Computed values

An O atom (neighbours Ga at 1.84 Å (which has 4 O), Ga at 1.88 Å (5 O), Ga at 1.93 Å (5 O)) in non-crystalline In–Ga–Zn oxide with [In]:[Ga]:[Zn] = 1:4:1 (defect-free, quenched sample 8) was studied in LAK ΔSCF on r2SCAN geometries (remark: not checked against measurements; a learned potential made the glass), where its O 1s core-level binding energy shift relative to the O average in the defect-free film equals 0.16 eV. ferroelectric Pca21-phase Hf0.5Zr0.5O2 with uncompensated V_O (3.12% of O sites) ((001) film at -2% biaxial strain, one quasi-random Hf16Zr16O62 cell, single domain, axis 1 the long one and 3 along the polarization as counted from fluorite) was studied in r2SCAN+rVV10 (remark: not checked against measurements), where its C11 equals 447 GPa, its C22 equals 393 GPa, its C33 equals 388 GPa, its C23 equals 142 GPa, its C13 equals 139 GPa and its C12 equals 201 GPa.